one Ne atom on free-standing graphene with a six-atom hole (one ring) whose 6 rim atoms each carry one H | rev-vdW-DF2 on r2SCAN+rVV10 geometries (remark: r2SCAN+rVV10 missed its lab check on the few such cases measured; partly strain, at r2SCAN+rVV10's lattice constant) | energy relative to the free gas (at the transition state for passing through) 0.83 eV | barrier to pass through the sheet from its physisorption well 0.87 eV
O vacancy near the interface in HfO2/SiO2/Si(110), 0.3 Å into the amorphous SiO2 from interface 1, the upper (110) face of Si against SiO2, total charge 0, reaction: Si-Si + H2 → Si-H + H-Si | HSE06 (remark: one path at one site in one model; not checked against measurements) | energy of the initial state relative to the neutral site alone and H2 in the gas 0.09 eV | energy of the transition state relative to the neutral site alone and H2 in the gas 1.21 eV | energy of the final state relative to the neutral site alone and H2 in the gas -1.15 eV
Ca4Ni4Ge3 (space group Cmcm), r2SCAN-relaxed structure, a < b < c | r2SCAN + Boltzmann transport with a constant mean free path (remark: this method missed its lab check; so anisotropic that a polycrystal's value can lie far from the mean) | apparent carrier density from the size of the mean Hall coefficient at 295 K 1.00 ×10²² cm⁻³ | Hall mobility at 295 K per nm of mean free path 2.89 cm²/(V s)
am-InGaZnO4, In atom (bonded to 6 O; 2.94 Å from the defect) at interstitial H (charge +1; as a hydroxyl; nearest metals Ga at 2.3 Å, In at 2.6 Å, Ga at 2.6 Å, Zn at 2.7 Å and Ga at 2.9 Å) | LAK on r2SCAN geometries (remark: such values missed their lab check, which had only other elements; a learned potential made the glass) | quadrupole coupling C_Q of ¹¹⁵In -148 MHz
clean W(110), reaction Hf(NMe2)4 → Hf(NMe2)3* + NMe2* (Hf(NMe2)4 = tetrakis(dimethylamido)hafnium) at a full inhibitor layer of isopropanol (bound by iPrOH → C3H7O* + ½ H2; 4.0 per nm²), 1.48 nm² surface unit cell, gas-phase pressure of 10 Pa | transition-state theory on rev-vdW-DF2//r2SCAN+rVV10 (remark: not checked against measurements; from a constrained structure, not a true saddle; with estimated vibrations) | log10 of the rate constant of the reaction from the adsorbed state in s⁻¹ (250 °C) -15.3
am-In2O3, In atom (bonded to 5 O; to 6 O without the defect; 3.49 Å from the defect) at interstitial H (charge -1; as a hydroxyl; nearest metals In at 2.4 Å, In at 2.5 Å, In at 2.6 Å, In at 2.8 Å and In at 3.1 Å) | r²SCAN (remark: such values missed their lab check, which had only other elements; a learned potential made the glass; the structure isn't a minimum in HSE06; metals trap two of the electrons, and in HSE06 such forms are almost never as stable as charge +1; includes a lasting rearrangement of the glass) | quadrupole coupling C_Q of ¹¹⁵In -152 MHz | field-gradient asymmetry η 0.58
(101)-oriented α-cristobalite SiO2 with a single-silanol surface concentration of 4.9 × 10¹⁴ cm⁻², O atom (in HMgO; bonded to H and Mg; accepting an H bond from O) of the adsorbed product of the step O-Mg(C5H5)* + H2O → O-Mg(OH)* + CpH (earlier: MgCp2 binds at O-H and loses Cp as CpH), adsorbate coverage of 0.61 per nm² | r2SCAN ΔSCF on r2SCAN+rVV10 geometries (remark: not checked against measurements; the product may have lower forms) | core-level O 1s binding-energy shift (relative to O bonded to 2 H in gaseous H2O) -2.93 eV | initial-state part of the O 1s shift (relative to O bonded to 2 H in gaseous H2O) -0.96 eV | final-state (screening) part of the O 1s shift (relative to O bonded to 2 H in gaseous H2O) -1.97 eV
decomposition of adsorbed BH2OC(CF3)(CHC(CF3)(O)) to adsorbed hfac and BH2 on Rh(111), hfac: hexafluoroacetylacetonate | harmonic transition-state theory on r2SCAN+rVV10//rev-vdW-DF2 (remark: the same calculation in rev-vdW-DF2 missed its lab check on barriers; a bond is so stretched that an adsorbate may be little more than its pieces; the barrier may be far too high, as the path may not begin at the reactant's lowest pose; the slab's lower magnetic state isn't used) | log10 of the forward rate constant in s⁻¹ (200 °C) 5.2 | log10 of the forward rate constant in s⁻¹ (300 °C) 6.6 | log10 of the forward rate constant in s⁻¹ (400 °C) 7.5